Calculated properties

With r²SCAN+U, we obtain for Sr3LaMn4O10 in Pm a heat of formation of -2.71 eV/atom.
Calculations on orthorhombic CrInMgS$_4$ in Imma with r²SCAN yield a heat of formation of -1.12 eV/atom.
Calculations on tetragonal Zn$_2$ScY$_3$ in P4/mmm with r²SCAN yield a heat of formation of -0.23 eV/atom.
Calculations on trigonal Cu$_2$CaF$_9$ in P321 with r²SCAN yield a heat of formation of -2.10 eV/atom.